compound  symmetry  system  method  remark  result
In4NAs2Bi  R3m  -  r2SCAN  -  lowest q = 0 optical phonon frequency ν_opt (minus sign if imaginary) 22.86 cm^-1
BiCdSbF8  Cm  lattice parameters set to MgBiSbF8 values  rVV10  -  lowest q = 0 optical phonon frequency ν_opt (minus sign if imaginary) 42.35 cm^-1
Cs2SeI4  I4/mmm  -  r2SCAN  -  lowest q = 0 optical phonon frequency ν_opt (minus sign if imaginary) 15.42 cm^-1; average ε_∞ 3.570; n_∞ (orientational average) 1.889
MoPt2-type Pt2V  -  +2% biaxial strain in (001), no Poisson relaxation  MEAM (force field)  -  lowest q = 0 optical phonon frequency ν_opt (minus sign if imaginary) 110.9 cm^-1
Cu2HfSc  I4/mmm  -  PBEsol  -  lowest q = 0 optical phonon frequency ν_opt (minus sign if imaginary) 91.65 cm^-1
BaCoCu2O4  P4/mmm  on the lattice of SrCoCu2O4  r2SCAN  doubtful: the run may have ended in a false, metastable or unconverged electronic or spin state  lowest q = 0 optical phonon frequency ν_opt (minus sign if imaginary) -271.3 cm^-1
RhNiF6  R-3  lattice parameters set to ZnRhF6 values  CHGNet 0.3.0 (machine-learned potential)  -  lowest q = 0 optical phonon frequency ν_opt (minus sign if imaginary) 103.5 cm^-1
Ga2GeSe  I-42d  under an applied pressure of 6 GPa  HSE06  -  lowest q = 0 optical phonon frequency ν_opt (minus sign if imaginary) 59.95 cm^-1
TiCoCuSn  F-43m  -  PET-OMat-S (machine-learned potential)  -  lowest q = 0 optical phonon frequency ν_opt (minus sign if imaginary) 121.9 cm^-1
Pd5Os  Cmmm  -  MACE-MPA-0 (machine-learned potential)  -  lowest q = 0 optical phonon frequency ν_opt (minus sign if imaginary) 80.50 cm^-1
Al4HfSc  F-43m  -  r2SCAN  -  lowest q = 0 optical phonon frequency ν_opt (minus sign if imaginary) 151.1 cm^-1
SnBaN2  P4/nmm  -  r2SCAN  -  lowest q = 0 optical phonon frequency ν_opt (minus sign if imaginary) 82.65 cm^-1
HfTeH2  R3m  -  PBEsol+D3(BJ)+SOC  -  lowest q = 0 optical phonon frequency ν_opt (minus sign if imaginary) 142.5 cm^-1
KNaSiF6  P312  -  PBEsol  -  lowest q = 0 optical phonon frequency ν_opt (minus sign if imaginary) 47.51 cm^-1; average ε_∞ 1.774; n_∞ (orientational average) 1.332; n_e − n_o -0.007
LiCdBi  F-43m  -  LDA  -  lowest q = 0 optical phonon frequency ν_opt (minus sign if imaginary) 117.5 cm^-1
Ti3Pd5  P4/mmm  +3% biaxial strain in the (001) plane, other dimensions held  MACE-MPA-0 (machine-learned potential)  -  lowest q = 0 optical phonon frequency ν_opt (minus sign if imaginary) 53.09 cm^-1
Ga3In3Lu2N8  P3m1  lattice parameters set to Sc2In3Ga3N8 values  r2SCAN  -  lowest q = 0 optical phonon frequency ν_opt (minus sign if imaginary) 31.27 cm^-1
PbIn2Br2I2  C2/m  -  PBEsol  -  lowest q = 0 optical phonon frequency ν_opt (minus sign if imaginary) 27.70 cm^-1; average ε_∞ 7.328; n_∞ (orientational average) 2.707
SnSi4Ge2C  Cm  -4.5% biaxial strain in the (001) plane  optPBE-vdW  doubtful  lowest q = 0 optical phonon frequency ν_opt (minus sign if imaginary) 53.52 cm^-1
CuLi4NI2  Immm  -  r2SCAN  -  lowest q = 0 optical phonon frequency ν_opt (minus sign if imaginary) 55.20 cm^-1
Co6TiHfSc4  I4/mmm  -  PBEsol  -  lowest q = 0 optical phonon frequency ν_opt (minus sign if imaginary) 85.62 cm^-1
SnHfSi2CGe3  Cm  -  PBEsol  -  lowest q = 0 optical phonon frequency ν_opt (minus sign if imaginary) 56.88 cm^-1
Pb3CdS3Se  R3m  -  PBEsol  -  lowest q = 0 optical phonon frequency ν_opt (minus sign if imaginary) 41.04 cm^-1
AuTa4  Fmmm  -3% biaxial strain in (010), no Poisson relaxation  r2SCAN  -  lowest q = 0 optical phonon frequency ν_opt (minus sign if imaginary) 25.08 cm^-1
GaInSe2  P3m1  strained +3% in shear between [11-20] and [0001]  r2SCAN+D3(BJ)  -  lowest q = 0 optical phonon frequency ν_opt (minus sign if imaginary) 15.71 cm^-1
Mn4Co3Fe  Im-3m  -  PBEsol  -  lowest q = 0 optical phonon frequency ν_opt (minus sign if imaginary) 175.7 cm^-1
V3Cu2  I4/mmm  -  SevenNet-l3i5 (machine-learned potential)  doubtful: it relaxed to a cell whose proportions differ from the given one's by over 8%  lowest q = 0 optical phonon frequency ν_opt (minus sign if imaginary) 114.8 cm^-1
Zn4Cd3O7  R3m  -  r2SCAN  -  lowest q = 0 optical phonon frequency ν_opt (minus sign if imaginary) 19.55 cm^-1
Tl4CdP4S  R3m  under an applied pressure of 1 GPa  SevenNet-l3i5 (machine-learned potential)  -  lowest q = 0 optical phonon frequency ν_opt (minus sign if imaginary) 25.21 cm^-1
V2CIn  P63/mmc  -  PBEsol  -  lowest q = 0 optical phonon frequency ν_opt (minus sign if imaginary) 69.72 cm^-1
Sc2Pd4ZnGa  P4/mmm  -  PBEsol  -  lowest q = 0 optical phonon frequency ν_opt (minus sign if imaginary) 72.13 cm^-1
Hf2PtSe3STe2  Cm  +3% biaxial strain in the (001) plane  rVV10  -  lowest q = 0 optical phonon frequency ν_opt (minus sign if imaginary) 41.11 cm^-1